Computed values

formula, case, method, remark, result
polar orthorhombic (Pca21) Hf0.75Zr0.25O2 with Gd on 12.5% of the cation sites and compensating vacancies on 3.12% of the O sites, "stress-free, one quasi-random Hf21Zr7Gd4O62 cell, lowest unconstrained path found for polarization reversal in 32 formula units", HSE06 on r2SCAN+rVV10 geometries, 4f levels left out, calculated band gap (at the transition state) 5.5 eV
antipolar Pbca-ZrO2 with 6.25% of the host cations replaced by magnesium and 6.25% by tungsten, "zero external stress, random alloy modelled by one Zr28Mg2W2O64 SQS", HSE06 on r2SCAN+rVV10 geometries, not checked against measurements, calculated band gap (counting any defect levels) 4.0 eV
rutile TiO2 with 3 P for Ti and 1 Li for Ti in 16 formula units, "lowest arrangement found, stress-free, space group P1", HSE06 on r2SCAN+rVV10 geometries, not checked against measurements; the rutile cell can't hold a distortion that may lower it, calculated band gap 3.9 eV
polar orthorhombic (Pca21) Hf0.5Zr0.5O2 with Mg on 6.25% of the cation sites and compensating vacancies on 3.12% of the O sites, "(111) film at -2% biaxial strain, one quasi-random Hf15Zr15Mg2O62 cell, uniform polarization reversal through the tetragonal structure", HSE06 on r2SCAN+rVV10 geometries, the tetragonal structure is distorted, calculated band gap (at the transition state) 5.5 eV
"(Zn, Sn)-codoped w-AlN with Zn on 4.17% and Sn on 4.17% of cation sites", "zero external stress, random alloy modelled by one Al44Zn2Sn2N48 SQS", HSE06 on r2SCAN+rVV10 geometries, this method missed its lab check, calculated band gap (counting any defect levels) 4.5 eV
antipolar o-ZrO2 (Pbca) with 6.25% Er cation substitution compensated by 1.56% vacancies on the O sublattice, "epitaxial constraint: polar phase (001), biaxial strain 0%, orientation of lowest energy for this phase, 1 SQS, Zr30Er2O63", r²SCAN, not checked against measurements; 4f levels left out, calculated band gap (counting any defect levels) 3.9 eV
"Y-doped layered hexagonal Al0.67Sc0.33N (16.7% of cation sites, layers held flat)", "on a wurtzite-phase (0001) template at +1% epitaxial strain, single quasirandom Al24Sc16Y8N48 supercell", DFT-LDA, the same calculation in HSE06 missed its lab check, calculated band gap (counting any defect levels) 0.9 eV
antipolar o-Hf0.5Zr0.5O2 (Pbca) with 3.12% Zn cation substitution compensated by 1.56% vacancies on the O sublattice, "epitaxial constraint: polar phase (111), biaxial strain 0%, orientation of lowest energy for this phase, 1 SQS, Zr16Hf15ZnO63", DFT-LDA, not checked against measurements, calculated band gap (counting any defect levels) 3.6 eV
polar orthorhombic (Pca21) ZrO2 with Mg on 3.12% of the cation sites and W on 3.12% of the cation sites, "stress-free, one quasi-random Zr30MgWO64 cell, uniform polarization reversal with oxygen crossing the cation planes, through Pbcm", HSE06 on r2SCAN+rVV10 geometries, -, calculated band gap (at the transition state) 3.8 eV
"Y- and Mo-codoped o-Hf0.5Zr0.5O2 (Pca2₁), Y at 12.5% and Mo at 6.25% of the cation sublattice", "zero external stress, random alloy modelled by one Hf13Zr13Y4Mo2O64 SQS", HSE, not checked against measurements, calculated band gap (counting any defect levels) 3.4 eV
bilayer of BiTeI (Te-Bi-I from the bottom) on BiTeI (I-Bi-Te from the bottom) in AcB CbA stacking, "sites labeled bottom to top, uppercase for anions and lowercase for cations", HSE06 on r2SCAN+rVV10 geometries, not checked against measurements, calculated band gap 1.8 eV
"wurtzite AlN co-doped with 12.5% Mg and 12.5% Hf on the cation sublattice, with the dopants restricted to every other basal plane", "σ = 0, Al36Mg6Hf6N48 cell, lowest unconstrained +P → −P path found for 48 f.u.", HSE06 on r2SCAN+rVV10 geometries, -, calculated band gap (at the transition state) 3.7 eV
perovskite superlattice with BaTiO3 and BaSnO3 layered parallel to the (111) plane, "1 and 1 cation planes in turn, stress-free, space group Fm-3m", DD-PBE0 on r2SCAN+rVV10 geometries, not checked against measurements, calculated band gap 4.7 eV
Y-doped polar orthorhombic HfO2 (Pca2₁) with Y on 6.25% of cation sites and charge-compensating vacancies on 1.56% of O sites, "uniform switching through the tetragonal structure, (001) film, ε_biax = 0%, one quasirandom Hf30Y2O63 cell", HSE06 on r2SCAN+rVV10 geometries, "the tetragonal structure is no minimum here, so the path may pass by others", calculated band gap (at the transition state) 5.4 eV
"(Be, Si)-codoped w-GaN with Be on 16.7% and Si on 16.7% of cation sites", "zero external stress, random alloy modelled by one Ga32Be8Si8N48 SQS", HSE06 on r2SCAN+rVV10 geometries, this method missed its lab check, calculated band gap (counting any defect levels) 3.6 eV
antipolar o-ZrO2 (Pbca) with 12.5% Gd cation substitution compensated by 3.12% vacancies on the O sublattice, "epitaxial constraint: polar phase (111), biaxial strain -2%, orientation of lowest energy for this phase, 1 SQS, Zr28Gd4O62", HSE06 on r2SCAN+rVV10 geometries, not checked against measurements; 4f levels left out, calculated band gap (counting any defect levels) 5.3 eV